Relaxed structures from a DFT study of Ga on Zn's site next to a vacancy of Zn in InGaZnO4 (P2/m)

They can include metastable forms and reference structures, such as a clean host or a free molecule. Learned potentials proposed many of the starting structures, and made any amorphous part.

A periodic cell (Ga25In24O96Zn22, charge +2, net moment 1 μB), relaxed in HSE06:
167
Lattice="-6.6269 -7.6318 8.5523 -6.6422 7.5823 -8.6074 -3.3892 -9.5682 -8.6349" pbc="T T T"
O -10.024 -2.033 -14.87
Ga -8.423 -2.93 -14.56
O -13.387 -5.811 -12.805
O -6.733 -5.748 -12.803
O -11.642 -2.921 -12.811
O -9.999 -0.087 -12.844
O -9.952 -5.77 -12.68
O -8.344 -2.94 -12.716
O -8.304 2.832 -12.647
In -11.674 -4.833 -11.757
In -10.028 -1.957 -11.692
In -8.349 0.883 -11.716
In -8.366 -4.837 -11.573
In -6.689 -1.937 -11.582
O -11.69 -6.733 -10.716
O -8.388 -1.006 -10.662
O -10.051 -3.856 -10.569
O -6.709 -3.872 -10.641
O -8.338 -6.762 -10.547
Ga -13.296 -9.532 -8.706
Zn -5.006 -6.757 -8.686
Zn -11.667 -6.695 -8.728
Zn -8.349 -1.006 -8.677
Ga -8.364 -6.749 -8.597
Ga -10.036 -3.879 -8.615
Zn -6.688 -3.87 -8.646
Ga -5.033 -0.993 -8.575
Ga -6.704 1.832 -8.588
O -13.385 -7.689 -8.488
O -8.424 -4.858 -8.461
O -6.749 -7.752 -8.417
O -10.079 -1.991 -8.4
O -6.783 3.728 -8.384
O -9.985 -7.646 -8.324
O -11.648 -4.774 -8.298
O -4.982 -4.796 -8.302
O -6.636 -1.918 -8.308
O -8.3 0.928 -8.258
O -13.547 -9.685 -6.661
O -14.998 -6.768 -6.46
O -8.39 -6.749 -6.484
O -10.031 -3.911 -6.465
O -3.399 -3.897 -6.451
O -9.97 -9.548 -6.376
O -11.619 -6.697 -6.359
O -6.618 -3.822 -6.356
O -11.668 -1.031 -6.354
O -5.066 -1.005 -6.446
O -6.699 1.851 -6.422
O -4.936 4.832 -6.439
O -6.689 -9.621 -6.285
Ga -3.358 -7.667 -6.257
O -4.986 -6.678 -6.314
O -13.245 -3.807 -6.275
O -8.255 -0.966 -6.324
O -9.929 1.883 -6.265
Ga -8.344 -10.513 -6.169
Ga -5.047 -10.532 -6.193
Ga -10.002 -7.66 -6.172
Ga -11.644 -4.81 -6.152
Ga -5.005 -4.807 -6.152
O -8.341 4.738 -6.24
Zn -11.723 -10.515 -6.127
Zn -13.329 -7.705 -6.107
Zn -6.681 -7.65 -6.082
Zn -8.328 -4.814 -6.058
Zn -9.959 -1.975 -6.097
Zn -3.365 -1.955 -6.122
Ga -6.652 -1.943 -6.137
Ga -8.301 0.916 -6.123
Zn -4.989 0.925 -6.035
Zn -6.635 3.77 -6.022
O -10.008 -13.272 -4.151
O -8.383 -10.523 -4.229
O -10 -7.663 -4.23
O -11.634 -4.815 -4.197
O -5.024 -4.796 -4.196
O -6.644 -1.963 -4.187
O -8.304 0.913 -4.178
O -11.697 -10.481 -4.143
O -13.286 -7.704 -4.121
O -6.666 -7.632 -4.094
O -8.285 -4.806 -4.076
O -9.879 -1.993 -4.092
O -3.414 -1.982 -4.124
O -13.254 -1.888 -4.094
O -11.698 0.862 -3.951
O -4.941 0.927 -4.044
In -1.785 -1.045 -3.261
In -6.69 -9.56 -3.175
In -11.691 -12.392 -3.124
In -8.35 -12.383 -3.078
In -10.017 -9.564 -3.129
In -11.65 -6.727 -3.107
In -8.326 -6.722 -3.094
In -5.006 -6.712 -3.127
In -13.28 -3.884 -3.083
In -9.944 -3.897 -3.07
In -3.375 -3.872 -3.077
In -11.493 -1.073 -3.139
In -8.257 -1.003 -3.085
In -5.01 -0.999 -3.066
In -9.952 1.878 -3.056
In -6.629 1.874 -3.054
In -3.314 1.899 -3.052
In -6.649 -3.861 -3.05
O -11.678 -14.354 -2.142
O -6.676 -11.442 -2.129
O -8.354 -8.641 -2.115
O -9.992 -5.802 -2.076
O -3.378 -5.771 -2.073
O -11.613 -2.942 -2.055
O -6.641 -0.045 -2.051
O -8.383 -14.317 -2.001
O -10.021 -11.454 -1.987
O -11.635 -8.616 -1.966
O -5.037 -8.618 -1.987
O -13.306 -5.782 -1.978
O -5.002 -2.901 -2.027
O -1.689 -2.813 -1.981
O -3.245 -0.061 -1.984
O -9.895 -0.04 -1.985
O -6.656 -5.766 -1.948
O -8.296 -2.902 -1.933
O -12.553 -0.549 -1.087
Zn -8.323 -8.623 -0.161
Zn -6.682 -11.437 -0.143
Ga -5.028 -8.604 -0.061
Zn -9.958 -5.797 -0.102
Zn -3.349 -5.745 -0.091
Zn -11.659 -3.06 -0.076
Ga -1.704 -2.851 -0.083
O -11.743 -0.848 -0.109
Zn -6.621 -0.014 -0.063
Ga -3.296 -0.035 -0.077
Ga -8.391 -14.327 -0.035
Ga -10.013 -11.497 -0.038
Ga -6.657 -5.762 -0.028
Ga -8.316 -2.903 -0.003
Zn -4.96 -2.871 -0.04
O -8.374 -12.434 0.137
O -10.029 -9.595 0.196
O -11.694 -6.734 0.183
O -5.061 -6.741 0.217
O -6.7 -3.884 0.22
O -8.363 -1.003 0.195
O -9.949 -15.216 0.315
O -6.622 -9.503 0.339
O -8.244 -6.703 0.344
O -9.915 -3.854 0.302
O -4.897 -0.903 0.343
O -3.237 -3.818 0.359
O -1.851 -1.079 0.417
O -8.357 -2.885 2.127
O -6.672 -5.752 2.228
O -4.902 -2.824 2.239
O -9.869 -5.719 2.316
Ga -6.621 -9.523 2.449
O -8.245 -8.572 2.405
Ga -8.258 -6.689 2.444
Zn -8.314 -12.418 2.515
Ga -9.937 -3.825 2.451
Zn -6.632 -3.792 2.492
Ga -3.309 -3.813 2.489
Zn -4.986 -6.69 2.578
O -8.2 -6.716 4.489
In -6.625 -5.562 5.44

A periodic cell (Ga25In24O96Zn22, charge +1), relaxed in HSE06:
167
Lattice="-6.6269 -7.6318 8.5523 -6.6422 7.5823 -8.6074 -3.3892 -9.5682 -8.6349" pbc="T T T"
O -10.05 -2.014 -14.849
Ga -8.443 -2.911 -14.577
O -13.386 -5.816 -12.81
O -6.733 -5.753 -12.807
O -11.655 -2.921 -12.802
O -10.011 -0.08 -12.828
O -9.954 -5.774 -12.688
O -8.359 -2.934 -12.72
O -8.307 2.83 -12.653
In -11.675 -4.839 -11.761
In -10.034 -1.957 -11.686
In -8.349 0.881 -11.719
In -8.366 -4.838 -11.594
In -6.693 -1.947 -11.596
O -11.686 -6.732 -10.718
O -8.387 -1.009 -10.663
O -8.335 -6.762 -10.552
O -10.051 -3.863 -10.572
O -6.709 -3.88 -10.648
Zn -5.028 -6.75 -8.68
Zn -11.686 -6.722 -8.73
Zn -6.694 -3.867 -8.654
Zn -8.35 -0.999 -8.679
Ga -8.374 -6.754 -8.604
Ga -10.039 -3.88 -8.62
Ga -5.033 -0.991 -8.578
Ga -6.69 1.857 -8.595
O -13.403 -7.705 -8.471
O -8.427 -4.862 -8.456
O -6.761 -7.752 -8.407
O -10.074 -1.994 -8.411
O -6.767 3.75 -8.377
O -9.988 -7.657 -8.333
O -11.646 -4.788 -8.303
O -4.992 -4.789 -8.294
O -6.637 -1.916 -8.306
O -8.287 0.937 -8.263
O -13.55 -9.683 -6.633
O -8.402 -6.752 -6.482
O -10.038 -3.904 -6.467
O -9.98 -9.555 -6.374
O -15 -6.768 -6.425
O -11.622 -6.712 -6.376
O -3.409 -3.889 -6.439
O -6.627 -3.818 -6.354
O -11.677 -1.027 -6.411
O -5.066 -1.003 -6.443
O -6.688 1.858 -6.434
O -4.944 4.848 -6.414
O -6.704 -9.619 -6.279
O -5.01 -6.667 -6.284
O -13.246 -3.811 -6.294
O -8.261 -0.965 -6.328
O -9.926 1.883 -6.28
Ga -8.357 -10.518 -6.167
Ga -5.058 -10.527 -6.19
Ga -10.009 -7.67 -6.173
Ga -3.372 -7.65 -6.244
Ga -11.647 -4.823 -6.171
O -8.345 4.742 -6.228
Zn -11.743 -10.518 -6.141
Zn -13.333 -7.719 -6.117
Zn -6.696 -7.649 -6.069
Zn -8.336 -4.815 -6.065
Ga -5.015 -4.799 -6.142
Zn -9.974 -1.966 -6.077
Ga -6.656 -1.94 -6.14
Zn -3.361 -1.947 -6.106
Ga -8.292 0.923 -6.137
Zn -4.984 0.93 -6.042
Zn -6.627 3.782 -6.041
O -8.388 -10.534 -4.224
O -10.001 -7.676 -4.231
O -11.635 -4.85 -4.23
O -5.027 -4.788 -4.185
O -6.641 -1.963 -4.191
O -8.278 0.922 -4.2
O -10.004 -13.323 -4.127
O -11.694 -10.496 -4.144
O -13.285 -7.711 -4.122
O -6.671 -7.639 -4.08
O -8.281 -4.811 -4.083
O -9.909 -1.973 -4.084
O -3.382 -1.965 -4.108
O -13.261 -1.906 -4.129
O -11.68 0.87 -3.974
O -4.933 0.926 -4.049
In -6.695 -9.566 -3.154
In -1.744 -1.045 -3.198
In -11.686 -12.412 -3.133
In -8.354 -12.399 -3.08
In -10.021 -9.574 -3.126
In -11.652 -6.735 -3.11
In -8.33 -6.727 -3.086
In -5.011 -6.709 -3.108
In -13.273 -3.896 -3.108
In -9.948 -3.903 -3.099
In -3.369 -3.866 -3.077
In -8.26 -0.999 -3.098
In -4.999 -0.998 -3.069
In -9.945 1.867 -3.068
In -6.626 1.872 -3.057
In -3.305 1.894 -3.063
In -6.654 -3.858 -3.041
In -11.519 -1.073 -3.041
O -11.682 -14.365 -2.131
O -6.681 -11.455 -2.126
O -8.363 -8.649 -2.106
O -9.992 -5.812 -2.087
O -3.374 -5.765 -2.07
O -11.608 -3.045 -2.096
O -6.629 -0.05 -2.057
O -8.365 -14.31 -1.985
O -10.025 -11.467 -1.984
O -11.641 -8.625 -1.968
O -5.04 -8.621 -1.975
O -13.311 -5.791 -1.983
O -4.999 -2.897 -2.027
O -1.687 -2.831 -1.974
O -3.245 -0.058 -1.973
O -9.82 -0.007 -2.004
O -6.661 -5.762 -1.945
O -8.299 -2.905 -1.942
O -12.541 -0.42 -1.322
O -11.729 -0.861 -0.189
Zn -6.686 -11.443 -0.138
Zn -8.33 -8.615 -0.144
Zn -9.97 -5.76 -0.115
Zn -3.347 -5.741 -0.085
Zn -11.67 -2.899 -0.123
Ga -1.693 -2.848 -0.079
Ga -10.005 0.001 -0.092
Zn -6.656 -0.028 -0.07
Ga -3.309 -0.035 -0.068
Ga -8.393 -14.337 -0.028
Ga -10.018 -11.5 -0.035
Ga -5.033 -8.603 -0.033
Ga -6.664 -5.755 -0.016
Ga -8.333 -2.895 -0.008
Zn -4.967 -2.87 -0.037
O -8.38 -12.435 0.154
O -10.038 -9.6 0.194
O -11.69 -6.733 0.177
O -5.061 -6.731 0.199
O -6.71 -3.874 0.211
O -8.4 -1.005 0.203
O -6.632 -9.511 0.323
O -8.262 -6.687 0.329
O -9.941 -3.826 0.311
O -4.913 -0.903 0.348
O -9.972 -15.156 0.356
O -3.237 -3.809 0.363
O -1.869 -1.082 0.429
O -8.353 -2.893 2.142
O -6.673 -5.758 2.197
O -4.911 -2.83 2.246
O -9.868 -5.714 2.324
O -8.248 -8.565 2.362
Ga -8.26 -6.686 2.448
Ga -9.95 -3.813 2.432
Zn -8.317 -12.418 2.507
Ga -6.626 -9.525 2.463
Zn -6.64 -3.805 2.517
Ga -3.31 -3.813 2.486
Zn -4.987 -6.691 2.601
O -8.184 -6.729 4.498
In -6.6 -5.616 5.522

A periodic cell (Ga25In24O96Zn22, net moment 1 μB), relaxed in HSE06:
167
Lattice="-6.6269 -7.6318 8.5523 -6.6422 7.5823 -8.6074 -3.3892 -9.5682 -8.6349" pbc="T T T"
O -10.05 -2.011 -14.848
Ga -8.435 -2.907 -14.603
O -13.378 -5.821 -12.813
O -6.746 -5.745 -12.825
O -11.655 -2.922 -12.799
O -10.009 -0.077 -12.827
O -9.963 -5.775 -12.694
O -8.359 -2.93 -12.735
O -8.301 2.826 -12.668
In -11.679 -4.843 -11.762
In -10.03 -1.956 -11.693
In -8.345 0.886 -11.722
In -8.367 -4.835 -11.611
In -6.687 -1.955 -11.612
O -11.689 -6.738 -10.718
O -6.711 -3.881 -10.653
O -8.378 -1.01 -10.673
O -8.349 -6.752 -10.553
O -10.047 -3.865 -10.58
Zn -11.677 -6.73 -8.731
Zn -5.036 -6.748 -8.68
Zn -6.688 -3.869 -8.662
Zn -8.343 -1.003 -8.688
Ga -8.375 -6.75 -8.606
Ga -10.029 -3.88 -8.628
Ga -5.027 -0.999 -8.581
Ga -6.695 1.856 -8.603
O -8.42 -4.86 -8.451
O -13.391 -7.712 -8.448
O -6.769 -7.744 -8.369
O -10.057 -2 -8.427
O -6.762 3.748 -8.364
O -9.98 -7.662 -8.329
O -11.627 -4.799 -8.312
O -4.99 -4.785 -8.277
O -6.633 -1.919 -8.301
O -8.289 0.931 -8.276
O -13.515 -9.683 -6.599
O -8.408 -6.742 -6.467
O -10.034 -3.896 -6.465
O -11.67 -1.028 -6.455
O -9.972 -9.551 -6.352
O -14.995 -6.775 -6.419
O -11.61 -6.714 -6.371
O -3.404 -3.872 -6.427
O -5.049 -1.011 -6.44
O -6.698 1.855 -6.444
O -4.945 4.845 -6.407
O -6.707 -9.62 -6.257
O -5.01 -6.66 -6.267
O -13.238 -3.827 -6.331
O -6.627 -3.816 -6.347
O -8.258 -0.967 -6.327
O -9.922 1.884 -6.298
Ga -8.356 -10.526 -6.152
Ga -5.06 -10.525 -6.186
Ga -10.002 -7.671 -6.153
Ga -3.373 -7.644 -6.238
Ga -11.638 -4.825 -6.172
O -8.345 4.744 -6.229
Zn -11.722 -10.531 -6.128
Zn -13.324 -7.719 -6.115
Zn -6.7 -7.644 -6.059
Zn -8.335 -4.809 -6.054
Ga -5.009 -4.79 -6.137
Zn -9.977 -1.96 -6.062
Ga -6.648 -1.938 -6.14
Zn -3.333 -1.932 -6.059
Ga -8.296 0.92 -6.139
Zn -4.993 0.93 -6.056
Zn -6.627 3.779 -6.047
O -8.39 -10.553 -4.209
O -9.996 -7.679 -4.213
O -11.628 -4.853 -4.234
O -5.012 -4.77 -4.182
O -6.629 -1.955 -4.194
O -13.243 -1.941 -4.182
O -8.278 0.921 -4.204
O -10.005 -13.407 -4.087
O -11.678 -10.516 -4.133
O -13.277 -7.709 -4.12
O -6.671 -7.638 -4.069
O -8.279 -4.806 -4.072
O -9.922 -1.96 -4.073
O -3.297 -1.907 -4.069
O -4.961 0.938 -4.07
O -11.639 0.867 -4.005
In -11.68 -12.441 -3.133
In -8.366 -12.441 -3.077
In -10.014 -9.585 -3.107
In -6.696 -9.572 -3.141
In -11.647 -6.733 -3.101
In -8.325 -6.723 -3.063
In -5.005 -6.698 -3.105
In -13.274 -3.885 -3.128
In -9.948 -3.892 -3.095
In -3.339 -3.83 -3.083
In -8.26 -0.996 -3.102
In -4.973 -0.985 -3.08
In -9.951 1.859 -3.071
In -6.633 1.871 -3.058
In -3.327 1.903 -3.087
In -6.641 -3.849 -3.038
In -11.556 -1.054 -3.02
O -11.734 -14.355 -2.114
O -6.687 -11.473 -2.127
O -8.359 -8.652 -2.093
O -9.995 -5.801 -2.08
O -3.363 -5.747 -2.08
O -11.614 -3.045 -2.099
O -6.624 -0.052 -2.062
O -8.356 -14.334 -1.97
O -10.023 -11.484 -1.98
O -11.644 -8.631 -1.972
O -5.029 -8.621 -1.984
O -13.31 -5.785 -1.99
O -4.985 -2.884 -2.034
O -1.67 -2.842 -1.961
O -9.809 -0.007 -1.989
O -3.304 -0.019 -1.951
O -6.65 -5.753 -1.947
O -8.29 -2.894 -1.95
O -12.504 -0.444 -1.226
Zn -6.678 -11.459 -0.137
Zn -8.322 -8.621 -0.114
Zn -9.979 -5.748 -0.099
Zn -3.344 -5.734 -0.094
Zn -11.661 -2.911 -0.128
Ga -1.688 -2.846 -0.077
O -11.645 -0.902 -0.101
Ga -9.967 -0.005 -0.079
Zn -6.638 -0.028 -0.078
Ga -3.321 -0.024 -0.061
Ga -8.388 -14.349 -0.028
Ga -10.015 -11.5 -0.03
Ga -5.02 -8.606 -0.033
Ga -6.654 -5.751 -0.006
Ga -8.312 -2.891 -0.014
Zn -4.965 -2.868 -0.041
O -8.381 -12.444 0.164
O -10.042 -9.608 0.174
O -11.703 -6.743 0.16
O -5.046 -6.732 0.171
O -6.697 -3.864 0.189
O -8.367 -1.005 0.218
O -6.612 -9.53 0.29
O -8.264 -6.677 0.294
O -9.925 -3.8 0.291
O -9.979 -15.144 0.367
O -3.238 -3.803 0.368
O -1.883 -1.078 0.435
O -4.914 -0.908 0.374
O -6.67 -5.765 2.135
O -9.908 -5.695 2.226
O -8.336 -2.908 2.151
O -8.234 -8.567 2.263
O -4.92 -2.841 2.266
Ga -8.285 -6.676 2.415
Ga -9.952 -3.805 2.418
Zn -8.314 -12.419 2.495
Ga -6.621 -9.534 2.45
Ga -3.31 -3.815 2.484
Zn -4.99 -6.693 2.596
Zn -6.637 -3.835 2.564
O -8.307 -6.66 4.366
In -8.273 -8.572 5.461
In -6.642 -5.746 5.605

A periodic cell (Ga25In24O96Zn22, charge +1, net moment 2 μB), relaxed in HSE06:
167
Lattice="-6.6269 -7.6318 8.5523 -6.6422 7.5823 -8.6074 -3.3892 -9.5682 -8.6349" pbc="T T T"
Ga -10.024 -1.98 -17.17
O -9.828 -1.862 -15.139
Ga -8.376 -2.91 -14.657
O -13.354 -5.799 -12.827
O -6.727 -5.767 -12.797
O -8.379 -2.912 -12.766
O -10.006 -0.083 -12.765
O -9.994 -5.772 -12.695
O -11.657 -2.927 -12.675
O -8.315 2.798 -12.654
In -11.677 -4.836 -11.727
In -8.364 -4.832 -11.653
In -10.028 -1.981 -11.64
In -6.693 -1.953 -11.647
In -8.331 0.89 -11.64
O -11.704 -6.74 -10.702
O -6.715 -3.873 -10.665
O -8.369 -1.026 -10.653
O -8.367 -6.732 -10.555
O -10.018 -3.885 -10.548
Ga -13.361 -9.617 -8.655
Zn -11.679 -6.736 -8.714
Zn -5.048 -6.694 -8.689
Zn -6.687 -3.858 -8.676
Zn -8.338 -1.01 -8.663
Ga -6.687 -9.586 -8.564
Ga -8.372 -6.732 -8.61
Ga -10.028 -3.88 -8.599
Ga -5.027 -0.999 -8.59
Ga -6.67 1.849 -8.585
Ga -8.298 4.728 -8.538
O -13.396 -7.733 -8.438
O -6.744 -7.683 -8.43
O -8.408 -4.846 -8.418
O -10.062 -1.996 -8.411
O -6.686 3.727 -8.417
O -9.976 -7.658 -8.323
O -11.631 -4.803 -8.307
O -4.975 -4.771 -8.286
O -6.625 -1.922 -8.287
O -8.275 0.93 -8.28
O -6.832 -9.565 -6.556
O -13.411 -9.658 -6.537
O -15.069 -6.769 -6.538
O -8.388 -6.75 -6.472
O -10.043 -3.894 -6.458
O -8.365 4.593 -6.534
O -9.967 -9.566 -6.385
O -11.615 -6.708 -6.37
O -4.934 -6.682 -6.365
O -3.397 -3.857 -6.428
O -11.694 -1.043 -6.448
O -5.042 -1.017 -6.424
O -6.69 1.848 -6.43
O -13.26 -3.838 -6.347
O -6.606 -3.823 -6.33
O -8.256 -0.966 -6.325
O -9.931 1.882 -6.339
O -4.925 4.803 -6.343
Ga -9.99 -7.677 -6.172
Ga -11.646 -4.82 -6.159
Zn -11.685 -10.545 -6.114
Ga -8.346 -10.532 -6.149
Zn -13.345 -7.703 -6.125
Zn -6.661 -7.686 -6.082
Zn -8.331 -4.816 -6.075
Ga -4.989 -4.79 -6.127
Zn -9.982 -1.954 -6.057
Ga -6.64 -1.938 -6.125
Ga -8.295 0.927 -6.135
Ga -3.359 -7.665 -6.049
Zn -3.342 -1.927 -6.005
Zn -4.991 0.923 -6.036
Zn -6.654 3.809 -6.044
O -8.359 -10.539 -4.226
O -10 -7.682 -4.231
O -11.653 -4.826 -4.221
O -5 -4.8 -4.179
O -13.295 -1.948 -4.173
O -6.642 -1.947 -4.176
O -8.305 0.921 -4.193
O -9.995 -13.386 -4.108
O -11.66 -10.518 -4.125
O -13.311 -7.684 -4.134
O -6.648 -7.638 -4.099
O -8.301 -4.797 -4.09
O -9.955 -1.939 -4.074
O -3.315 -1.918 -4.017
O -11.622 0.9 -4.046
O -4.962 0.934 -4.045
In -11.677 -12.437 -3.136
In -8.357 -12.429 -3.089
In -10.008 -9.577 -3.105
In -6.683 -9.566 -3.129
In -11.652 -6.729 -3.119
In -8.332 -6.716 -3.099
In -13.297 -3.875 -3.085
In -9.975 -3.867 -3.098
In -6.663 -3.853 -3.075
In -8.303 -0.995 -3.078
In -9.955 1.861 -3.078
In -6.639 1.878 -3.062
In -5.021 -6.699 -3.044
In -3.332 -3.836 -3.032
In -11.62 -1.007 -3.034
In -4.983 -0.972 -3.027
In -1.671 -0.967 -2.971
In -3.323 1.887 -3.038
O -11.707 -14.338 -2.122
O -6.702 -11.476 -2.091
O -8.348 -8.639 -2.11
O -10.005 -5.786 -2.101
O -11.638 -2.943 -2.092
O -6.67 -0.039 -2.058
O -8.332 -14.322 -1.989
O -10.011 -11.476 -1.993
O -11.654 -8.625 -1.989
O -13.293 -5.792 -1.982
O -6.672 -5.751 -1.955
O -3.367 -5.758 -2.045
O -8.308 -2.904 -1.958
O -5.022 -2.905 -2.03
O -9.932 -0.03 -1.961
O -5.03 -8.604 -1.948
O -1.671 -2.882 -1.901
O -3.325 -0.007 -1.898
Zn -6.687 -11.459 -0.101
Zn -8.327 -8.614 -0.114
Zn -9.972 -5.771 -0.114
Zn -3.344 -5.743 -0.054
Zn -11.613 -2.926 -0.105
Zn -4.992 -2.888 -0.054
Zn -6.641 -0.029 -0.072
Ga -8.365 -14.341 -0.046
Ga -10.011 -11.474 -0.046
Ga -5.038 -8.612 0.005
Ga -6.68 -5.767 -0.005
Ga -8.319 -2.911 -0.019
O -9.972 -15.314 0.084
O -8.402 -12.456 0.146
O -11.618 -0.954 0.11
O -1.625 -0.942 0.112
O -10.042 -9.598 0.152
O -11.686 -6.754 0.171
O -5.066 -6.732 0.184
O -6.711 -3.884 0.2
O -8.365 -1.029 0.187
O -6.634 -9.533 0.298
O -8.276 -6.687 0.288
O -9.914 -3.835 0.296
O -3.288 -3.796 0.269
O -4.929 -0.958 0.269
O -6.697 -5.779 2.158
O -8.342 -2.916 2.155
O -4.927 -2.848 2.23
O -8.259 -8.572 2.269
O -9.895 -5.719 2.272
Ga -9.944 -3.833 2.447
Zn -8.329 -12.418 2.519
Ga -6.65 -9.539 2.485
Ga -8.291 -6.696 2.484
Zn -6.646 -3.845 2.544
Ga -3.312 -3.811 2.497
Zn -4.997 -6.695 2.572
O -8.28 -6.706 4.436
In -6.63 -5.728 5.571
O -6.643 -7.641 6.636

A periodic cell (Ga25In24O96Zn22, charge -1), relaxed in HSE06:
167
Lattice="-6.6269 -7.6318 8.5523 -6.6422 7.5823 -8.6074 -3.3892 -9.5682 -8.6349" pbc="T T T"
Ga -10.032 -1.989 -17.168
O -9.811 -1.864 -15.15
Ga -8.374 -2.912 -14.644
O -13.349 -5.801 -12.844
O -6.727 -5.771 -12.792
O -8.362 -2.913 -12.758
O -9.995 -0.084 -12.761
O -9.979 -5.771 -12.694
O -8.314 2.798 -12.652
O -11.616 -2.899 -12.613
In -11.679 -4.802 -11.76
In -8.364 -4.832 -11.643
In -10.038 -1.99 -11.617
In -6.691 -1.957 -11.638
In -8.335 0.886 -11.639
O -11.705 -6.726 -10.721
O -6.71 -3.878 -10.656
O -8.373 -6.729 -10.55
O -8.369 -1.032 -10.645
O -9.985 -3.903 -10.515
Zn -11.678 -6.73 -8.742
Zn -5.052 -6.703 -8.686
Zn -6.683 -3.864 -8.671
Zn -8.34 -1.007 -8.658
Ga -8.366 -6.739 -8.601
Ga -10.022 -3.886 -8.593
Ga -5.02 -1.002 -8.588
Ga -6.666 1.852 -8.585
Ga -6.709 -9.593 -8.508
O -6.747 -7.674 -8.454
Ga -8.315 4.715 -8.483
O -13.395 -7.732 -8.444
O -8.399 -4.852 -8.386
O -10.065 -1.997 -8.393
O -6.676 3.719 -8.442
O -9.981 -7.651 -8.323
O -11.633 -4.803 -8.292
O -4.971 -4.775 -8.282
O -6.621 -1.924 -8.289
O -8.273 0.936 -8.289
O -6.835 -9.56 -6.558
O -13.411 -9.661 -6.539
O -15.068 -6.778 -6.532
O -8.388 -6.76 -6.46
O -8.343 4.59 -6.534
O -9.977 -9.565 -6.387
O -11.616 -6.711 -6.352
O -4.926 -6.69 -6.365
O -10.044 -3.897 -6.447
O -3.398 -3.855 -6.422
O -11.7 -1.037 -6.439
O -5.038 -1.015 -6.428
O -6.682 1.846 -6.435
O -13.261 -3.838 -6.329
O -6.599 -3.82 -6.325
O -8.255 -0.959 -6.34
O -9.928 1.883 -6.34
O -4.916 4.807 -6.342
Ga -8.331 -10.525 -6.175
Ga -9.992 -7.683 -6.175
Ga -11.65 -4.823 -6.162
Zn -11.685 -10.544 -6.106
Zn -13.344 -7.707 -6.124
Zn -6.656 -7.715 -6.07
Zn -8.325 -4.824 -6.083
Ga -4.985 -4.801 -6.127
Zn -9.983 -1.951 -6.067
Ga -6.64 -1.933 -6.127
Ga -8.295 0.938 -6.147
Ga -3.358 -7.675 -6.04
Zn -3.339 -1.928 -5.992
Zn -4.99 0.926 -6.023
Zn -6.662 3.821 -6.038
O -8.366 -10.528 -4.232
O -10 -7.684 -4.227
O -11.654 -4.827 -4.218
O -4.999 -4.815 -4.189
O -13.301 -1.944 -4.169
O -6.654 -1.935 -4.191
O -8.304 0.923 -4.205
O -9.997 -13.386 -4.106
O -11.659 -10.517 -4.115
O -13.31 -7.691 -4.129
O -6.643 -7.629 -4.089
O -8.303 -4.801 -4.096
O -9.953 -1.933 -4.084
O -11.623 0.906 -4.056
O -3.308 -1.912 -4.012
O -4.96 0.936 -4.039
In -6.655 -9.584 -3.152
In -11.674 -12.44 -3.133
In -8.351 -12.427 -3.118
In -9.994 -9.582 -3.107
In -11.65 -6.733 -3.125
In -8.326 -6.724 -3.096
In -13.304 -3.873 -3.074
In -9.976 -3.865 -3.108
In -6.662 -3.851 -3.095
In -8.305 -0.987 -3.087
In -9.951 1.879 -3.098
In -6.643 1.887 -3.065
In -5.02 -6.701 -3.04
In -3.335 -3.835 -3.019
In -11.621 -1.002 -3.043
In -4.984 -0.973 -3.01
In -3.327 1.881 -3.009
In -1.679 -0.971 -2.932
O -11.704 -14.337 -2.125
O -6.735 -11.495 -2.092
O -8.336 -8.644 -2.113
O -10.003 -5.786 -2.106
O -3.37 -5.765 -2.05
O -11.633 -2.94 -2.106
O -5.042 -2.915 -2.08
O -6.684 -0.03 -2.068
O -8.333 -14.322 -1.994
O -10.012 -11.481 -1.989
O -11.648 -8.627 -1.986
O -13.289 -5.803 -1.988
O -6.675 -5.745 -1.953
O -8.315 -2.901 -1.97
O -9.934 -0.018 -1.975
O -5.029 -8.569 -1.913
O -1.671 -2.894 -1.894
O -3.335 -0.006 -1.888
Ga -8.367 -14.345 -0.053
Zn -6.689 -11.464 -0.125
Zn -8.319 -8.619 -0.124
Zn -9.97 -5.771 -0.117
Zn -3.351 -5.727 -0.057
Zn -11.617 -2.927 -0.113
Zn -5.012 -2.893 -0.088
Zn -6.641 -0.031 -0.075
Ga -10.007 -11.48 -0.047
Ga -5.042 -8.603 0.012
Ga -6.688 -5.761 -0.007
Ga -8.326 -2.908 -0.028
Ga -9.977 -0.046 -0.031
O -9.97 -15.319 0.072
O -10.038 -9.604 0.15
O -11.617 -0.955 0.087
O -1.628 -0.944 0.08
O -8.408 -12.465 0.164
O -11.682 -6.757 0.163
O -5.076 -6.719 0.213
O -6.729 -3.884 0.195
O -8.376 -1.03 0.17
O -4.955 -0.973 0.241
O -6.633 -9.54 0.313
O -8.278 -6.691 0.283
O -9.916 -3.837 0.289
O -3.319 -3.795 0.252
O -6.71 -5.771 2.167
O -8.347 -2.912 2.157
O -8.26 -8.567 2.27
O -9.895 -5.716 2.27
O -4.927 -2.842 2.265
Zn -8.331 -12.424 2.519
Ga -6.654 -9.541 2.489
Ga -8.294 -6.695 2.501
Ga -9.944 -3.83 2.455
Zn -6.634 -3.828 2.54
Ga -3.294 -3.79 2.457
Zn -4.997 -6.678 2.559
O -8.285 -6.71 4.445
In -6.631 -5.725 5.57
O -6.636 -7.637 6.629
